DFT results

## amorphous InGaZnO4 (cooled at 3 K/ps), In atom (bonded to 6 O at 2.10 to 2.35 Å), defect-free, quenched sample 8
r2SCAN with semicore states results
remark: such values missed their lab check, which had only other elements; a learned potential made the glass
indium-115 quadrupolar coupling C_Q: -236 MHz